* hydrogen-passivated Si(111) surface with one H per outermost Si atom, surface Si atom (bonded to 2 Si, and to 2 F of the adsorbate; 0.6 Å above the adsorbate-free surface's top heavy atom) beside reacted F2 (split into 2 × F (on Si)), at a coverage of 0.87/nm²: PBEsol ΔSCF on r2SCAN+rVV10 geometries (remark: other products may be lower) Si 2p3/2 core-electron binding energy (CEBE) from the adsorbate-free substrate's vacuum level on a scale anchored to one measured line 106.06 eV, Si 2p3/2 binding energy shift relative to the substrate peak 1.93 eV